Within PBEsol0, Na2 Nb1 O4 Tl1 [No. 121] is found to have a calculated band gap of 5.22 eV.

Al2 P1 Sb1 [No. 160] (-4.5% biaxial strain parallel to (10-10), zero out-of-plane strain) was studied in hybrid DFT (HSE06), where its calculated band gap equals 0.54 eV.

Within HLE16, magnesium tetraphosphide [No. 14] is found to have a calculated band gap of 1.31 eV.

Within revM11, Cd2 Mg1 S3 [No. 164] is found to have a calculated band gap of 6.58 eV.